Calculated properties

A $\mathrm{C_{i}}$ center in diamond-cubic Ge (at the measured lattice, charge +1, spin 1/2, about C2v symmetry, nucleus: Ge with 1 C at 1.95 Å and 3 Ge at 2.43 to 2.55 Å, 1.95 Å from the atom with the most spin, mean of 2 alike) was studied in r2SCAN on HSE06 geometries (remark: the isotropic part lacks core polarization), where its isotropic ⁷³Ge hyperfine constant equals 7.44 MHz and its ⁷³Ge axial hyperfine parameter b (defined by A∥ = a + 2b) equals 0.62 MHz.
the reactant complex of the gas-phase ligand exchange SiH(N(CH3)2)3 + Zn(C2H5)2 → SiH(CH2CH3)(N(CH3)2)2 + Zn(N(CH3)2)(C2H5) (calculated as a singlet) was studied in PW6B95-D3(BJ)//ωB97X-D3(BJ) (remark: not checked against measurements), where its enthalpy at 298 K with respect to the infinitely separated reactants equals -42.3 kJ/mol.